According to optB88-vdW//rev-vdW-DF2, SiH2F2(a) → SiH2F(a) + F(a) on NiSi(111)-Ni/Si (remark: not checked against measurements) has a reaction energy (each species adsorbed separately) of -0.98 eV.
According to r2SCAN+rVV10, wurtzite AlN with 27.1% Sc on the cation sublattice (zero stress, one Al35Sc13N48 special quasirandom structure (SQS), single-domain) has an elastic constant C11 of 327 GPa, an elastic constant C12 of 148 GPa, an elastic constant C13 of 131 GPa, an elastic constant C33 of 242 GPa and an elastic constant C44 of 104 GPa.